| Compound | Symmetry | Case | observed | Method | Remark | Result |
|---|---|---|---|---|---|---|
| BiNbO4 | Pnna | - | BiNbO4 (phase not stated): density = 7.297 g/cm³ (from XRD lattice parameters) | r2SCAN | - | density 7.24 g/cm³; energy above competing phases -38 meV/atom; cohesive energy 5.65 eV/atom |
| SnHf$_{3}$Sr$_{4}$O$_{12}$ | P$\bar{1}$ | - | - | r2SCAN | - | magnetic moment 0.00 μB/atom |
| 1:2 ordered perovskite Nb$_{2}$CaBa$_{3}$O$_{9}$ | - | - | - | r2SCAN | - | density 5.87 g/cm³; energy above competing phases -57 meV/atom; cohesive energy 6.36 eV/atom |
| NiMoB$_{2}$(210) slab | Pnma | - | - | RPBE | on (210), next to B, Mo and Ni | barrier to splitting gaseous N2 in RPBE 1.04 eV; energy of N2's fragments side by side in RPBE -0.81 eV |
| LaHg2Bi | P4/mmm | - | - | r²SCAN+rVV10 | - | mean energy of a set of vacancies 1.03 eV |
| Zn$_{3}$Cu$_{2}$Ca | P6/mmm | - | - | r²SCAN+rVV10 | - | shear modulus 42 GPa; Young's modulus 108 GPa |
| NiMg$_{3}$O$_{4}$ | Pm$\bar{3}$m | - | - | r2SCAN | - | largest atomic moment 1.55 μB; magnetisation 0.00 T; lead of parallel spins over the best other order -212 meV per magnetic atom |
| Zn$_{8}$Mg$_{24}$Te$_{31}$Se | R3m | - | - | HSEsol | - | volume 31.6 Å³/atom |
| CdCu$_{2}$GeTeSe$_{3}$ | Cm | - | - | r²SCAN+rVV10 | - | formation energy -0.34 eV/atom |
| In$_{2}$Au$_{2}$Sr | Pnma | - | - | r²SCANh | - | calculated band gap 0.00 eV |
| Zr$_{3}$La$_{2}$O$_{9}$ | C2/m | - | - | r²SCAN+rVV10 | - | density 5.60 g/cm³; energy above competing phases 109 meV/atom; cohesive energy 7.45 eV/atom |
| hexagonal Y$_{2}$O$_{3}$ | P$\bar{3}$m1 | - | Y2O3 (cubic, Ia-3): bulk modulus = 150 GPa | r2SCAN | - | bulk modulus 151 GPa |
| Hg | P6/mmm | - | Hg (solid, R-3m): Young's modulus = 27.4 GPa (83 K) | r2SCAN | - | shear modulus 3 GPa; Young's modulus 8 GPa |
| Ti3GaC2 | P63/mmc | - | - | LDA | - | bulk modulus 184 GPa |
| PdCd$_{4}$Hg$_{7}$Te$_{8}$S$_{4}$ | P1 | - | - | HSE06 | - | calculated band gap 0.46 eV |
| YSb$_{3}$O$_{9}$ | P2$_{1}$/m | - | - | r2SCAN | - | formation energy -1.99 eV/atom |
| CuRbTe$_{2}$(11$\bar{1}$) slab | P2$_{1}$/c | - | - | r²SCAN+rVV10 | - | surface energy 0.26 J/m2 |
| MoBa$_{15}$P$_{48}$ | P1 | - | - | HSE06 | - | calculated band gap 1.17 eV |
| ZnKAs(0001) slab | P6$_{3}$/mmc | - | - | r²SCAN+rVV10 | may be polar | surface energy 0.95 J/m2 |
| Sr$_{3}$AgZr$_{4}$As$_{8}$O$_{32}$ | P1 | - | - | r²SCANh | the magnetic order is undecided | largest atomic moment 0.52 μB; magnetisation 0.02 T |
| (10-10) TiK2Si3O9 surface | P6_3/m, hexagonal | - | - | r²SCAN+rVV10 | - | semilocal electron affinity 2.93 eV; semilocal ionisation energy 6.82 eV |
| MgGa2SnN4 | I-42m | - | - | r2SCAN | - | volume 12.6 Å³/atom |
| InZr$_{2}$N(0001) slab | P6$_{3}$/mmc | - | - | the study of adsorption in HSE06+D4 (starting from r²SCAN's structures) | - | adsorption energy of H by HSE06+D4 -1.71 eV |
| AgCu$_{4}$Er | F$\bar{4}$3m | - | - | r2SCAN | 4f moments left out | magnetic moment 0.00 μB/atom |
| Tc$_{3}$NiO$_{8}$ | R$\bar{3}$m | - | - | r²SCAN+U+rVV10 | - | largest atomic moment 1.63 μB; magnetisation 0.00 T; size of the spin polarisation at Fermi level 0.00 %; lead of parallel spins over the best other order -21 meV per magnetic atom |
| Nb2Se3 | P21/m | - | density = 7.012 g/cm³ (Mo2S3 type, X-ray density, X-ray diffraction) | r2SCAN | - | density 6.80 g/cm³; energy above competing phases 38 meV/atom; cohesive energy 5.09 eV/atom; states at Fermi level 0.40 per eV per atom |
| GaZr$_{4}$C$_{2}$(023) slab | Cmcm | - | - | r2SCAN | - | work function 3.54 eV |
| Pd$_{9}$Ce$_{2}$Sb$_{3}$ | Cmcm | - | - | r2SCAN | - | density 10.13 g/cm³; energy above competing phases -17 meV/atom; cohesive energy 4.49 eV/atom; states at Fermi level 0.51 per eV per atom |
| BeGeP$_{2}$ | I$\bar{4}$2d | - | - | the study of doping limits (r²SCAN, against HSE06's band edges) | - | n-type doping limit below the conduction-band bottom -0.20 eV; p-type doping limit above the valence-band top -0.16 eV |
| Hf2ZrN2 | R-3m | (01-15) surface | - | RPBE | - | adsorption energy of H by RPBE -1.218 eV |
| TlBO$_{3}$ | R$\bar{3}$c | - | - | HSE06 | - | calculated least direct gap 2.87 eV |
| Nb3V | Cmcm | - | - | r2SCAN | - | density 7.98 g/cm³; energy above competing phases 58 meV/atom; cohesive energy 5.96 eV/atom; states at Fermi level 1.09 per eV per atom |